{"formula": "Na₂In₂B₂P₄O₁₆(OH)₂", "sg": "P2₁/c", "xc": "r2SCAN meta-GGA", "principal EFG component Vzz at the B site [×10²¹ V/m²]": -0.27, "(Vxx − Vyy)/Vzz at the B site": 0.81, "magnitude of the B quadrupole coupling constant [MHz]": 0.264, "highest zero-field quadrupole resonance frequency of the B nuclei [MHz]": 0.146}